Calculated properties

* Hf₂ZrTiO₈ (P2), +0.8% uniaxial strain along [001]: DFT (PBEsol) electron effective mass m* 0.83 m_e
* RbPb₂PBr₂ (P-6m2), +1% biaxial strain in the (0001) plane: GW (G₀W₀@PBE) calculated minimum direct band gap 0.557 eV